Calculated properties

With r2SCAN+rVV10, we obtain for K2SO3 (space group P-3m1) a mean atomic volume of 17.3 Å³/atom.
With DFT-r2SCAN, we obtain for GdNbN2 (space group R-3m) a mean atomic volume of 12.5 Å³/atom.
Calculations on LiSb3O4Br2 (space group Amm2) with DFT-r2SCAN yield a mean atomic volume of 17.6 Å³/atom.
Calculations on Rb3Au3PbTe (space group R3m) with r2SCAN+rVV10 yield a mean atomic volume of 32.6 Å³/atom.
Calculations on Cs2Cd5S6 (space group Pm) with DFT-r2SCAN yield a mean atomic volume of 28.9 Å³/atom.
With DFT-r2SCAN, we obtain for Rb3Mn4F12 (space group Im-3m) a mean atomic volume of 15.0 Å³/atom.
Calculations on Cs2LaTe2Cl (space group P-3m1) with r2SCAN+rVV10 yield a mean atomic volume of 42.3 Å³/atom.
With DFT-r2SCAN, we obtain for Sc2OsGa (space group P4/mmm) a mean atomic volume of 17.6 Å³/atom.